With r2SCAN, we obtain for Sr₂CaPbS₄ (P2/m) a static εr of 17.0.

Calculations on Li₂HgSnSSe₃ (Cm) with PBEsol (remark: doubtful) yield a static εr of 12.1.

With PBEsol, we obtain for Sr₄Sb₂O (I4mm) (with the lattice vectors of Sr₄Bi₂O) (remark: doubtful) a static εr of 22.0.

Calculations on Ca₂Cu₄Se₃S (Cm) with PBEsol (remark: doubtful) yield a static εr of 15.0.